With r2SCAN+SOC, we obtain for tetragonal YSi2 a density of states N(E) averaged over approximately EF ± 0.2 eV of 0.402 states/eV per atom.

With PBEsol, we obtain for orthorhombic NiGe ([001] axis strained uniaxially by +2%) a density of states N(E) averaged over approximately EF ± 0.2 eV of 0.324 states/eV per atom, a strain energy Es of 1.902 meV atom⁻¹ and a uniaxial stress (+ tensile, − compressive) of 2.165 GPa.

Calculations on Al2BiSbTe4 [P2/m] (under 3 GPa pressure) with HSEsol yield a density of states N(E) averaged over approximately EF ± 0.2 eV of 0.360 states/eV per atom.

Calculations on cubic Laves phase LaCo2 with vdW-DF-C09 yield a density of states N(E) averaged over approximately EF ± 0.2 eV of 1.385 states/eV per atom, a spin polarization near the Fermi level of -19.47 % and a maximum atom-resolved spin moment of 0.106 Bohr magnetons.

Calculations on Sr2Au3Si [Pmm2] with r²SCAN yield a density of states N(E) averaged over approximately EF ± 0.2 eV of 0.408 states/eV per atom, a direction-averaged Drude plasma frequency of 4.214 eV and a bulk resistivity × MFP, directional mean of 19.03 10⁻¹⁶ Ω m².

Calculations on CuPtSn8 [C222] with HSE06 yield a density of states N(E) averaged over approximately EF ± 0.2 eV of 0.337 states/eV per atom.

Calculations on CaAg5Si [P4/mmm] (on the lattice of CaPd5Si) with LDA (VWN) yield a density of states N(E) averaged over approximately EF ± 0.2 eV of 0.366 states/eV per atom.

Calculations on Cu3N [P6322] (on the lattice of Ni3N) with PBEsol+SOC yield a density of states N(E) averaged over approximately EF ± 0.2 eV of 0.367 states/eV per atom.

Calculations on Nb2TiMo [C2/m] with LDA yield a density of states N(E) averaged over approximately EF ± 0.2 eV of 1.263 states/eV per atom and a mean magnitude of the group velocity on the Fermi surface of 4.492 10⁵ m/s.

Calculations on Ir2CoCuAl4 [C222] with TPSS yield a density of states N(E) averaged over approximately EF ± 0.2 eV of 0.507 states/eV per atom, a spin polarization near the Fermi level of -56.66 % and a maximum atom-resolved spin moment of 1.148 Bohr magnetons.

With HSE06, we obtain for antiperovskite Gd3AlC a density of states N(E) averaged over approximately EF ± 0.2 eV of 0.287 states/eV per atom, a spin polarization near the Fermi level of -30.20 % and a maximum atom-resolved spin moment of 7.026 Bohr magnetons.

With HISS, we obtain for Ti6In2O [P-3m1] a density of states N(E) averaged over approximately EF ± 0.2 eV of 0.275 states/eV per atom.